Ru in P63/mmc, Cl-F pair (Cl off-centre on a vacant Ru site and F off-centre on a vacant Ru site), 96-site supercell, 2.56 Å apart, on lattice sites 2.65 Å apart, sharing no host neighbours, Cl beside 4 Ru, F beside 3 Ru | r2SCAN | d_min(F-Ru) 2.09 Å | off-centre shift of fluorine relative to its lattice site 0.84 Å
amorphous SiO2 surface at a coverage of 4.1 F atoms per nm², C atom (bonded to N and 3 C; one of 2 alike) of intact adsorbed Mo(NtBu)2(NMe2)2, coverage 0.69 × 10¹⁴ cm⁻² | r²SCAN ΔSCF on r²SCAN+rVV10 geometries (remark: not checked against measurements; one small patch, and a learned potential made the glass; the surface is metastable, as it has a lower form) | core-level C 1s binding-energy shift (relative to C bonded to N and 3 C in gaseous Mo(NtBu)2(NMe2)2) 0.78 eV | initial-state part of the C 1s shift (relative to C bonded to N and 3 C in gaseous Mo(NtBu)2(NMe2)2) 1.29 eV | final-state (screening) part of the C 1s shift (relative to C bonded to N and 3 C in gaseous Mo(NtBu)2(NMe2)2) -0.51 eV
single Cl adatom on bare CoSi2(111), ending in a Si-Co-Si trilayer | transition-state theory on r²SCAN+rVV10 (remark: this method missed its lab check on barriers) | hopping rate per path in the easiest direction at 25 °C 5.3e+07 s⁻¹ | hopping rate per path in the easiest direction at 100 °C 5.4e+08 s⁻¹ | hopping rate per path in the easiest direction at 250 °C 7.7e+09 s⁻¹ | hopping rate per path in the easiest direction at 400 °C 3.4e+10 s⁻¹
tetragonal HfO2:Ca,W (P42/nmc, 3.12% Ca and 3.12% W relative to all cations), fully relaxed, single Hf30CaWO64 SQS | r²SCAN+rVV10 (remark: the tetragonal cell is distorted, and is tetragonal only on average) | ECN of Ca 7.6 | mean Ca bond length 2.338 Å | ECN of Hf 6.6 | mean Hf bond length 2.135 Å | ECN of W 4.4 | mean W bond length 1.849 Å
P_Si–H complex near the interface between SiO2 and the polar faces of 4H-SiC, d = 0.8 Å into 4H-SiC, interface 1: SiO2/Si-face 4H-SiC(0001) | HSE06 (remark: one site in one model; this method missed its lab check) | (+2/+1) charge transition level above the VBM of 4H-SiC 0.94 eV
a-InGaZnO4 (6.9 OH/nm²), band of the O-H stretch of OH bonded to Ga (one mode per cell) at the reacting site after the step O-H* + O-AlMe2* → (O)2AlMe* + CH4 (earlier: AlMe3 monomer binds at O-H and loses Me as CH4), supercell cross-section 1.2 nm² | PBEsol (remark: one small patch, and a learned potential made the glass; another conformer than in r2SCAN+rVV10; the product may have lower forms) | bond length averaged over the stretching bonds 0.972 Å
Ni3Si in Pm-3m, Be_Ni center, chemical potentials bounded by the elemental phases or spontaneous vacancy formation, competing compounds not considered | RPBE on r²SCAN geometries (remark: not checked against measurements) | dissolution energy of Be from bulk Be (Ni-rich) -0.25 eV | dissolution energy of Be from bulk Be (Si-rich) -0.81 eV
Ge(111), with one H on each top Ge atom, etch step (*Ge)GeH3 + H2O(g) → *GeH + GeH3(OH)(g) (H2O breaking the last Ge-Ge back bond), 1.25 nm² cell | r²SCAN+rVV10 | transition-state shift in the cell's outward dipole moment, referenced to the surface before the step 0.44 e Å | Hirshfeld charge on the reacting O atom at the transition state -0.16 e | Hirshfeld charge on the reacting H atom at the transition state 0.10 e | shift in the out-of-plane dipole per cell relative to the pre-step surface (positive toward vacuum, after reaction and loss of any volatile product) -0.01 e Å
TiGe2 in Fddd, 1/2[01-1](011) slip, spacing of the two atomic layers either side of the cut: 2.18 Å, lattice constants in the order b < a < c | r2SCAN (remark: not checked against measurements) | unstable SFE with out-of-plane relaxation only 1361 mJ/m² | normalised shear displacement at the peak of the γ-line, out-of-plane relaxation only 0.31 | ideal shear strength (atoms relaxed only normal to the slip plane) 14.12 GPa
clean Ge(001)-2×1, reaction H2O(g) → OH* + H* (dissociative adsorption; OH goes to the Ge atom and H to the Sn atom) at the two atoms of one dimer (bare Ge and bare Sn), 2.56 nm² cell | r²SCAN+rVV10 (remark: this method missed its lab check on barriers) | energy barrier measured from the adsorbed state 1.18 eV | TS energy vs. separated reactants 0.51 eV | reverse activation energy 1.38 eV
hydrogenated silicon-rich silicon nitride (SRN, a-SiN:H, H atomic fraction 13%) represented by Si52N56H16, reaction Si-Si + H2 → Si-H + H-Si of one molecule with one Si-Si bond, local geometry of one site picked for a low-lying saddle point: 2.6 Å bond from the attacked Si (bound to 2 N, 2 Si) to the leaving Si (bound to 1 N, 3 Si, angles to the bond 109°, 112° and 126°) | r²SCAN+rVV10 (remark: barely checked against measurements; the glass is a bond-switching model; other bonds change too; probably about 0.2 eV too low, to judge by coupled cluster on molecules) | E(TS) − E(free molecule) − E(empty glass) 1.35 eV | activation energy relative to the molecule's lowest-energy state next to the bond 1.46 eV
sinoite (Si2N2O), Al_Si–P_Si pair, charge +1, spin 1/2, about C1 symmetry, nucleus: Al with 1 O at 1.74 Å and 3 N at 1.79 to 1.92 Å, part of the defect, 1.92 Å from the atom with the most spin | DD-PBE0 on HSE06 geometries | ²⁷Al C_Q 11.1 MHz | net spin within the atom's Voronoi cell -0.004 electrons